Computed values

[HSE06 ΔSCF on r2SCAN+rVV10 geometries] hydroxylated monoclinic ZrO2(-111), with 4.5 bridging OH per nm², C atom (in C6H18N3O3Zr; bonded to 2 H, N and O) of the adsorbed product of the step O-Zr(NMe2)3* + O3 → O-Zr(NMe2)2(NMeCH2-OOOH)* (earlier: Zr(NMe2)4 binds at O-H and loses NMe2 as HNMe2), coverage 0.75 per nm² (remark: not checked against measurements; the product may have lower forms): core-level C 1s binding-energy shift (relative to C bonded to 3 H and N in gaseous Zr(NMe2)4) = 0.90 eV
[rev-vdW-DF2] elementary step Al(C2H5)3Cl* + Rh(PF3)2* → Al(C2H5)2Cl* + Rh(C2H5)(PF3)2* on Al/Rh-terminated RhAl(110) (remark: this method missed its lab check; only an estimate, as no saddle converged; further bonds break past the saddle): activation barrier from the separately adsorbed reactants = 1.07 eV
[LAK with a full core hole on r2SCAN geometries] non-crystalline Ga2O3, O atom (of a hydroxyl; neighbours Ga at 1.95 Å (which has 5 O), Ga at 1.96 Å (5 O); H at 0.975 Å; 0.98 Å from the defect) at interstitial H (charge +1; as a hydroxyl; nearest metals Ga at 2.3 Å, Ga at 2.4 Å, Ga at 2.5 Å, Ga at 2.7 Å and Ga at 3.1 Å), 1 eV broadening, energy scale calibrated to ZnO's measured peak (remark: not checked against measurements; a learned potential made the glass): peak cross-section of the O K-edge absorption (1st of 2 peaks) = 1.24 Mb, peak cross-section of the O K-edge absorption (2nd of 2 peaks) = 1.40 Mb
[r2SCAN+rVV10] monoclinic P21/c ZrO2 with 6.25% cation-site Al doping and 1.56% of O sites vacant for charge compensation, clamped to the polar phase's (001) plane at -1% biaxial strain, in its own lowest orientation, one quasi-random Zr30Al2O63 cell: volume per cation site = 34.21 Å³, mean in-plane stress (positive if tensile) = -4.2 GPa
[ωB97M-V//ωB97X-D3(BJ)] gaseous MoF3Cl2, name: dichlorotrifluoromolybdenum: change in the cation's energy on relaxing from the neutral's geometry = -0.45 eV, change in the anion's energy on relaxing from the neutral's geometry = -0.51 eV
[r2SCAN on r2SCAN+rVV10 geometries] (101) face of alpha-cristobalite SiO2 carrying 4.9 hydroxyls per square nanometre as single silanols, C atom (bonded to H, 2 C and Y; one of 15 alike) of intact adsorbed YCp3, coverage 0.61 per nm²: Bader charge of C (ground state) = -0.19 e, Bader charge of C (with the core hole, counting its charge) = -1.28 e, adsorbate's gain of Bader electrons with the core hole (which overstates the charge transfer) = 0.07, range of the initial-state C 1s shifts over the like atoms (highest less lowest) = 0.24 eV
[harmonic transition-state theory on RPBE//rev-vdW-DF2] loss of one F atom from adsorbed SiF3N(CH3)2 to the surface, forming SiF2N(CH3)2* and F*, on Si-terminated TiSi2 (C54) (111) (remark: the saddle is mainly another motion than the bond's breaking): log10 of the backward rate constant in s⁻¹ (300 °C, per site at unit coverages) = 0.9, log10 of the reaction probability per collision from the gas (300 °C) = -17.8
[DD-r2SCAN] O4SiZr [I4_1/amd], hydrogen–vacancy complex (H_{i}–v_{Zr}), in its lowest form at each charge (remark: not checked against measurements): lowest principal value of the elastic dipole (positive if it expands the crystal) (charge -3, Fermi level at the valence band top) = 9.4 eV, middle principal value of the elastic dipole (positive if it expands the crystal) (charge -3, Fermi level at the valence band top) = 11.4 eV, highest principal value of the elastic dipole (positive if it expands the crystal) (charge -3, Fermi level at the valence band top) = 21.8 eV
[PBE0-D3(BJ)] gas-phase reaction Si(NMe2)3(NEt2) → SiH(NMe2)3 + EtN=CHMe (remark: not checked against measurements): reaction enthalpy at 298 K = 148.0 kJ/mol, reaction entropy at 298 K and 1 bar = 204 J/(mol K)
[rev-vdW-DF2] the reaction Al(CH3)I* → Al(CH3)* + I* on Al-terminated Al3Ta(110) (remark: the saddle has no imaginary mode on a rigid slab): Al-I distance in the transition state (breaking bond) = 3.85 Å, net Bader charge on the adsorbate in the transition state = -0.62 e, zero-point correction to the forward barrier = -0.01 eV
[HSE06-D3(BJ)//r2SCAN+rVV10] a-TiO2 with a surface OH coverage of 4.1 per nm², reaction O-H* + TiCl4 → O-TiCl3* + HCl at a full inhibitor layer of butanethiol (bound by BuSH + OH* → C4H9S* + H2O; 2.7 per nm²), less one molecule per cell,, 1.46 nm² cell (remark: not checked against measurements; one patch of a glass that a learned potential made): reaction energy (from the separated reactants to the adsorbed products) = -0.87 eV, reaction energy (from the separated reactants to the separated products) = -0.73 eV
[optB88-vdW//rev-vdW-DF2] reaction Co(acac)3* + H* → Co(acac)2* + Hacac* on Al/Co-terminated CoAl(110), Hacac: acetylacetone (enol), acac: acetylacetonate (remark: this method puts whole depositions too far uphill): reaction energy (each species adsorbed separately) = -0.32 eV
[rev-vdW-DF2] MoCl(ads) on Si-terminated t-MoSi2(112) with preadsorbed Si (7.3 nm⁻²), 1.24 nm² cell (remark: this method missed its lab check on clean surfaces; the surface itself rearranges; the layer rearranges into a higher form than its reference, and a lower one may exist; the search may have missed a lower arrangement of the layer): formation energy (against Mo(s), HCl(g) and H2(g)) = -1.53 eV, change in adsorption energy from the clean surface (positive if weaker) = -0.11 eV
[HSE06 on r2SCAN geometries] amorphous InGaZnO4 of low density (5.53 g/cm³), In atom (bonded to 5 O; 3.96 Å from the defect) at an O vacancy holding two H (charge +2; as one H on metal and a hydroxyl; the missing O was bonded to 2 In and 2 Zn; nearest metals In at 1.9 Å, In at 2.1 Å, Zn at 2.4 Å, Zn at 3.1 Å and Ga at 3.6 Å) (remark: such values missed their lab check, which had only other elements; a learned potential made the glass): quadrupole coupling C_Q of ¹¹⁵In = 317 MHz
[scalar-relativistic ωB97M-V] isolated Ne⁰–Sr⁰ atom pair, lowest electronic state found, relative to the separate atoms (remark: not checked against measurements): interaction energy (3 Å apart) = 0.122 eV, interaction energy (3.25 Å apart) = 0.069 eV, interaction energy (3.5 Å apart) = 0.034 eV
[ωB97M-V//ωB97X-D3(BJ)] gaseous Ru(NMe2)3, name: tris(dimethylamido)ruthenium (remark: spin-contaminated): change in the cation's energy on relaxing from the neutral's geometry = -0.74 eV
[scalar-relativistic ωB97M-V] an isolated pair of neutral F and Zr atoms, lowest electronic state found, head-on collision, by centre-of-mass energy (remark: not checked against measurements): distance of closest approach (at 1000 eV) = 0.4495 Å, distance of closest approach (at 3000 eV) = 0.2938 Å
[PBEsol ΔSCF on r2SCAN geometries] diamond cubic Si [Fd-3m], germanium–germanium complex (Ge_{Si}–Ge_{Si}), charge 0, atom: Ge with 3 Si at 2.39 Å and 1 Ge at 2.43 Å, part of the defect (remark: such values missed their lab check; one k-point can split like atoms by about 0.3 eV): core-level Ge 2p binding-energy shift (relative to Ge on Si's site at charge 0) = 0.00 eV
[harmonic transition-state theory on rev-vdW-DF2] the reaction HCO* → CH* + O* on Si-terminated NbSi2(10-12) (remark: this method missed its lab check on barriers; the surface itself rearranges): log10 of the backward rate constant in s⁻¹ (300 °C, per site at unit coverages) = -6.0
[PBEsol ΔSCF on r2SCAN+rVV10 geometries] bare RuAl(110), surface Ru atom (bonded to 6 Al and 4 Ru, and to 2 C of the adsorbate; 0.1 Å above the adsorbate-free surface's top heavy atom; one of 2 alike) beside intact adsorbed HfCp(NMe2)3, coverage 1.00 per nm² (remark: its lab check passed, but had no case like this; partly dissociated, with a bond stretched by over 18%; at best metastable, as a reacted form is lower): core-level Ru 3d5/2 binding-energy shift (relative to the substrate's own line) = 0.23 eV
[HSE06 on r2SCAN geometries] amorphous In-Ga-Zn oxide (In:Ga:Zn = 2:1:1), In atom (bonded to 6 O; to 5 O without the defect; 3.48 Å from the defect) at interstitial H (charge -1; as H on metal; nearest metals In at 1.8 Å, In at 2.3 Å, Zn at 2.4 Å, Zn at 3.0 Å and Zn at 3.1 Å) (remark: such values missed their lab check, which had only other elements; a learned potential made the glass; usually not the lowest form at this charge; the sign means little, as η is near 1): quadrupole coupling C_Q of ¹¹⁵In = 130 MHz
[DD-r2SCAN] 4H-CSi [P6_3mc], chlorine-for-carbon substitution, on the hexagonal site of C, net spin 0 μB at charge +1 and 1 μB at charge 0 (remark: the spin is unsure; a lower electronic state was found; such values missed their lab check): emission width at 0 K (hole capture at charge 0) = 0.47 eV
[r2SCAN+rVV10//rev-vdW-DF2] solid Ga2(NHtBu)2Cl4, molecular crystal, space group P21/c, 2 formula units per primitive cell (remark: the same calculation in rev-vdW-DF2 missed its lab check on differences between like compounds; melting and decomposition are ignored; a very soft mode may overstate the entropy and pressure): log10 of the vapor pressure in Pa (25 °C) = -4.5, log10 of the vapor pressure in Pa (100 °C) = -0.2, log10 of the vapor pressure in Pa (150 °C) = 1.8, log10 of the vapor pressure in Pa (200 °C) = 3.3, sublimation temperature at a vapor pressure of 1 Torr = 433 K
[transition-state theory on r2SCAN-D4//PBE0-D3(BJ)] the gas-phase reaction Zr(NEtMe)4 → ZrH(NEtMe)3 + MeN=CHMe (remark: not checked against measurements; the saddle lies below the separated products): log10 of the high-pressure rate constant in s⁻¹ (200 °C) = -4.4, log10 of the high-pressure rate constant in s⁻¹ (300 °C) = -1.3, log10 of the high-pressure rate constant in s⁻¹ (400 °C) = 0.8
[HSE06 on r2SCAN geometries] amorphous oxide of Ga and Zn in the atomic ratio 1:1, O atom (bonded to 3 Ga; 2.86 Å from the defect) at an O vacancy holding one H (charge +1; as H on metal; the missing O was bonded to 3 Ga; nearest metals Ga at 1.7 Å, Ga at 2.0 Å, Ga at 2.7 Å, Zn at 3.2 Å and Zn at 3.2 Å) (remark: such values missed their lab check; a learned potential made the glass): quadrupole coupling C_Q of ¹⁷O = 3.98 MHz
[DFT (r2SCAN)] amorphous In-Ga-Zn oxide (In:Ga:Zn = 1:3:6), In atom (neighbours O at 2.04, 2.09, 2.18, 2.18 and 2.42 Å; nearest metal Ga at 3.04 Å; 5.27 Å from the defect) at an O vacancy holding one H (charge 0; as H on metal; the missing O was bonded to 2 In, 1 Ga and 1 Zn; nearest metals In at 1.9 Å, Zn at 2.0 Å, Ga at 2.6 Å, In at 2.6 Å and Zn at 3.0 Å) (remark: not checked against measurements; a learned potential made the glass; this method's Ga and In couplings were 30 to 70% too small in two measured radicals; the isotropic part lacks core polarization; this form is never the stable one in HSE06): isotropic ¹¹⁵In hyperfine coupling = 148 MHz, principal ¹¹⁵In hyperfine value (smallest in size) = 136 MHz, principal ¹¹⁵In hyperfine value (middle in size) = 138 MHz, principal ¹¹⁵In hyperfine value (largest in size) = 170 MHz
[RPBE on rescaled rev-vdW-DF2 geometries] Mo_Ir in Ir(100) (site depth 3.8 Å) (remark: the same calculation in rev-vdW-DF2 missed its lab check on pure metals; the real surface reconstructs, unlike this one): substitution energy (Mo taken from solid Mo, Ir returned to solid Ir) = -0.95 eV
[DFT (r2SCAN)] Al diffusion along the coincidence interface of Cu(111) with Ta-terminated WC-type TaN(0001), matched at 4:3 surface cells, rotated by 30°, TaN strained by -0.6% and -0.6% (remark: this method missed its lab check; an idealized interface): activation energy including any defect formation (along [-101]) = 1.19 eV, activation energy including any defect formation (along [1-21]) = 1.19 eV
[RPBE//rev-vdW-DF2] surface reaction AlH(CH3)2Cl_ads + Cu_ads → Al(CH3)2Cl_ads + CuH_ads on Al-terminated θ-CuAl2(001) (remark: this method puts whole depositions too far uphill; an adsorbate has partly split; the surface itself rearranges): reaction energy (each species adsorbed separately) = -0.18 eV
[ωB97M-V//ωB97X-D3(BJ)] the gas-phase dissociative ionization e⁻ + Hf(SH) → Hf + SH⁺ + 2 e⁻ (remark: not checked against measurements; an atom's spin-orbit lowering may be too small; the neutral has a lower form): thermochemical threshold energy at 0 K = 14.15 eV
[r2SCAN+rVV10] a bilayer of WSSe (S-W-Se from the bottom) on MoSe2 with its upper layer shifted 5/12 of the cell's long diagonal from AbA AcA stacking, sites lettered from the bottom, anions in capitals, strained to a common lattice, AbA BaB is at 1/3 (remark: not checked against measurements): energy relative to AbA BaB stacking = 9.71 meV per unit cell, interlayer spacing between the facing atomic planes = 3.240 Å, electrostatic potential step (vacuum above minus below) = 670.5 mV
[DFT (r2SCAN)] an O vacancy near the interface of amorphous Al2O3 on amorphous SiO2, 1.4 Å into the amorphous SiO2 from interface 2, at a site bonded to 1 Al + 1 Si (remark: one site in one model; shallow levels aren't counted): stable charge with the Fermi level at the VBM of amorphous Al2O3 = 2 e, stable charge with the Fermi level at the CBM of amorphous Al2O3 = 0.00 e